Simulation summary

amorphous B₃₀C₅₆N₁₄ (at.%, mass density 2.801 g cm⁻³) by r2SCAN+rVV10 (remark: a learned potential made the glass; this method failed its lab check; its conductivities tend to be low) => Allen-Feldman thermal conductivity at 600 K 2.96 W m⁻¹ K⁻¹
amorphous (ZrO₂)₀.₇₃(SiO₂)₀.₂₇ by r2SCAN+rVV10 (remark: a learned potential made the glass) => mean Born effective charge (BEC) on oxygen atoms -2.33 e, mean Born effective charge (BEC) on silicon atoms 3.63 e, mean Born effective charge (BEC) on zirconium atoms 5.04 e
amorphous As₂₈Sb₃₆Se₃₆ (at.%) by r2SCAN+rVV10 (remark: a learned potential made the glass) => optical dielectric constant 14.6, ε(0) 27.7
amorphous Fe71B29 by DFT (r2SCAN) (remark: a learned potential made the glass) => harmonic lattice specific heat C_V at 500 K 0.540 kJ/(kg K), harmonic lattice specific heat C_V at 600 K 0.552 kJ/(kg K)
amorphous La₁₈.₁₈Hf₁₈.₁₈O₆₃.₆₄ (at.%), In_Hf, mean over sites by hybrid DFT (HSE06) (remark: this method missed its lab check; a learned potential made the glass) => E_vert(-3→-2) referenced to the valence band maximum 2.15 eV, vertical trap depth below the conduction band edge for q = -3 → -2 3.19 eV
amorphous Si₀.₈₃B₀.₁₇O₁.₂₅₄N₀.₄₄₁ by r2SCAN+rVV10 (remark: a learned potential made the glass) => P-wave velocity V_P 7.22 km s⁻¹, shear wave speed 4.13 km s⁻¹
amorphous (SiO₂)₀.₆₃₉(SrO)₀.₃₃(Al₂O₃)₀.₀₃₁ by r2SCAN+rVV10 (remark: a learned potential made the glass) => harmonic lattice specific heat C_V at 100 K 0.253 kJ/(kg K), harmonic lattice specific heat C_V at 150 K 0.367 kJ/(kg K), harmonic lattice specific heat C_V at 200 K 0.458 kJ/(kg K), harmonic lattice specific heat C_V at 250 K 0.531 kJ/(kg K), harmonic lattice specific heat C_V at 300 K 0.592 kJ/(kg K), harmonic lattice specific heat C_V at 400 K 0.681 kJ/(kg K)
amorphous Si75Al25 oxide by hybrid DFT (HSE06) (remark: a learned potential made the glass) => computed gap with tail states 5.951 eV
amorphous (ZrO₂)₀.₄₈₆(HfO₂)₀.₄₀₉(Ta₂O₅)₀.₁₀₅ by r2SCAN+rVV10 (remark: a learned potential made the glass) => harmonic lattice specific heat C_V at 500 K 0.394 kJ/(kg K), harmonic lattice specific heat C_V at 600 K 0.408 kJ/(kg K)
amorphous Ge₂₀Se₄₈S₃₂ (at.%) by DFT (r2SCAN) (remark: a learned potential made the glass) => ε_s 7.432
amorphous Ge₃₄Sb₃₄Se₃₂ (at.%) by r2SCAN+rVV10 (remark: a learned potential made the glass; this method failed its lab check; its conductivities tend to be low) => Allen–Feldman thermal conductivity κ_AF at 300 K 0.179 W m⁻¹ K⁻¹, coefficient of thermal diffusivity at 300 K 0.127 mm²/s
amorphous La₀.₅₂Al₀.₄₈O₀.₉₃N₀.₃₈ by r2SCAN+rVV10 (remark: a learned potential made the glass) => optical dielectric constant 4.32, ε(0) 21.4
amorphous Si₀.₄₄Y₀.₃₁Sc₀.₂₅O₁.₂₃N₀.₃₂₇ by DFT (r2SCAN) (remark: a learned potential made the glass) => form. energy -2.976 eV atom⁻¹
amorphous (In₂O₃)₀.₃₄₄(Ga₂O₃)₀.₂₁₉(ZnO)₀.₄₃₈ by r2SCAN+rVV10 (remark: a learned potential made the glass) => amorphous limit of thermal conductivity (Cahill–Pohl) at 300 K 0.92 W m⁻¹ K⁻¹, κ_min (Cahill-Pohl, high-T limit) 1.0 W m⁻¹ K⁻¹, P-wave velocity V_P 5.02 km s⁻¹, shear wave speed 2.49 km s⁻¹
amorphous Ga₆Ge₃₇As₂₆S₃₁ (at.%) by r2SCAN+rVV10 (remark: a learned potential made the glass) => harmonic lattice specific heat C_V at 500 K 0.400 kJ/(kg K), harmonic lattice specific heat C_V at 600 K 0.404 kJ/(kg K)
amorphous (SiO₂)₀.₇₀₁(La₂O₃)₀.₂₆(B₂O₃)₀.₀₃₉ by r2SCAN+rVV10 (remark: a learned potential made the glass) => harmonic lattice specific heat C_V at 500 K 0.577 kJ/(kg K), harmonic lattice specific heat C_V at 600 K 0.606 kJ/(kg K)